Calculations on the H–O complex (H_i–O_i) in alpha-quartz silica (charge 0, C1 symmetry, local vibrational mode: the highest of 2, mainly a stretch of O-H) with PBEsol at r²SCAN's lattice yield a harmonic wavenumber of 3342 cm-1.

With r²SCAN+rVV10 on rev-vdW-DF2 geometries, we obtain for an ordered monolayer of the thiol C11H24OS (R-SH → RS* + ½ H2, R = 11-hydroxyundecyl) on bare Cu(111) (3.64 molecules per nm², 1 per cell) (remark: not checked against measurements; without the metal adatoms that real thiolates bind) a reaction energy per molecule (from the uncoated surface and the gas, negative if favourable) of -2.40 eV.

With r²SCAN, we obtain for an O atom (bonded to 2 In, 1 Ga and 1 Zn; 2.82 Å from the defect) at interstitial H (charge -1; as a hydroxyl; nearest metals Ga at 2.3 Å, In at 2.8 Å, In at 2.9 Å, In at 3.2 Å and In at 3.3 Å) in non-crystalline InGaZnO4 (remark: not checked against measurements; a learned potential made the glass; it may ionize in a larger cell; metals trap two of the electrons, and in HSE06 such forms are almost never as stable as charge +1; without the cell's charged background, about 0.2 eV higher per unit of positive charge; with the core hole its sign may differ) an initial-state O 1s binding-energy shift (relative to its element's mean in the defect-free film) of -0.40 eV and an initial-state O 1s binding-energy shift (relative to the same atom without the defect) of -0.07 eV.

With RPBE//rev-vdW-DF2, we obtain for WO2I2* dissociation to WOI2* + O* at the (110) surface of tungsten (remark: this method puts whole depositions too far uphill) a reaction energy (each species adsorbed separately) of -0.30 eV.